ωB97M-V/SMD//B3LYP-D4 gives transition state 2 of the Zr(OH)3-OZr(OH)3 + HF2⁻ reaction in aqueous solution (Zr–O scission, cluster model of ZrO2) (2 further explicit waters, etchant at 1 mol/L, a path on which the metal first binds the new group; at this point: Zr-F forms) a Zr-O Wiberg bond order (bond to the leaving group) of 1.04, an IAO charge on the central Zr atom of 1.77 e, an IAO partial charge of the leaving oxygen atom of -0.84 e and a Zr-F WBO (bond being formed) of 0.06. ωB97M-V/SMD//B3LYP-D4 predicts that the saddle point for breaking the Zr-O bond of the Zr(OH)3-OZr(OH)3 cluster (ZrO2 model) by the OH⁻ anion in water (6 further explicit waters, etchant at 1 mol/L, hydrolysis; at this point: Zr-O breaks) has a Zr-O Wiberg bond order (bond to the leaving group) of 0.06, an IAO charge on the central Zr atom of 1.75 e and an IAO partial charge of the leaving oxygen atom of -0.86 e.